Calculated properties

tetragonal (P42/nmc) Hf0.5Zr0.5O2 with La on 12.5% of the cation sites and compensating vacancies on 3.12% of the O sites, clamped to the polar phase's (001) plane at +2% biaxial strain, in its own lowest orientation, one quasi-random Hf14Zr14La4O62 cell | GGA-PBEsol (remark: not checked against measurements; the tetragonal cell is distorted, and is tetragonal only on average) | mean optical dielectric constant: 5.21
H-covered 4H-SiC(000-1) surface with steps one bilayer high, reaction H* + H* → H2(g) (recombinative desorption) at an atom of a step's edge and the lower terrace's nearest (Si-H and C-H), surface supercell of 2.62 nm² | HSE06-D3(BJ)//r²SCAN+rVV10 (remark: not checked against measurements; a state with two lone dangling bonds may have a lower, spin-polarized form) | net reaction energy to the desorbed, separated products: 3.82 eV
amorphous In-Zn oxide (In:Zn = 2:1), In atom (bonded to 5 O; to 6 O without the defect; 3.90 Å from the defect) at interstitial H (charge -1; as a hydroxyl; nearest metals In at 2.6 Å, Zn at 2.7 Å, In at 2.7 Å, In at 2.7 Å and Zn at 2.8 Å) | r²SCAN (remark: such values missed their lab check, which had only other elements; a learned potential made the glass; it may ionize in a larger cell; metals trap two of the electrons, and in HSE06 such forms are almost never as stable as charge +1; the sign means little, as η is near 1) | QCC C_Q for In-115: 211 MHz | EFG asymmetry parameter η: 0.93
amorphous Ga2O3, O atom (neighbours Ga at 1.89 Å (which has 3 O), Ga at 1.91 Å (5 O), Ga at 2.22 Å (5 O), Ga at 2.32 Å (5 O); 3.08 Å from the defect) at an O vacancy holding one H (charge 0; as H on metal; the missing O was bonded to 3 Ga; nearest metals Ga at 1.7 Å, Ga at 1.8 Å, Ga at 2.1 Å, Ga at 3.4 Å and Ga at 3.4 Å) | LAK on r²SCAN geometries (remark: a learned potential made the glass; this form is never the stable one in HSE06) | local s spin magnetization inside the PAW sphere: 0.005 electrons | p-electron spin moment of the atom within its PAW sphere: 0.072 electrons
CH$_3$N(CH$_2$)NH$_2$* + O* → CH$_3$N(CH)NH$_2$* + OH* step on the (0001) surface of Ru | RPBE//rev-vdW-DF2 | transition-state energy relative to the separately adsorbed reactants: 1.62 eV
amorphous In-Ga-Zn oxide (In:Ga:Zn = 4:2:3), Zn atom (bonded to 5 O at 1.94 to 2.17 Å), defect-free, quenched sample 5 | LAK on r²SCAN geometries (remark: such values missed their lab check; a learned potential made the glass) | ⁶⁷Zn NMR quadrupolar coupling parameter C_Q: -9.6 MHz
gas-phase reaction PCl2 → PCl + Cl | a collision-limit estimate on CCSD(T)//PBE0-D3(BJ) (remark: not checked against measurements) | log10 of the upper limit to the high-pressure-limit rate constant (s⁻¹) at 200 °C: -18.5 | log10 of the upper limit to the high-pressure-limit rate constant (s⁻¹) at 300 °C: -12.5 | log10 of the upper limit to the high-pressure-limit rate constant (s⁻¹) at 400 °C: -8.3
first transition state in the aqueous cleavage of the Si-Si bond of Si(SiH3)(CH3)(OH)-SiH3 (a cluster model of silicon with carbon) by HF2⁻, 3 further explicit waters, etchant at 1 mol/L, associative path; at this point: Si-F forms | ωB97M-V/SMD//B3LYP-D4 | Wiberg bond order (WBO) of the silicon–silicon bond to the leaving group: 0.93 | net atomic charge of the silicon centre from intrinsic atomic orbitals: 1.00 e | intrinsic atomic orbital (IAO) charge of the departing silicon: 0.34 e | Wiberg bond order of the Si–F bond being formed: 0.22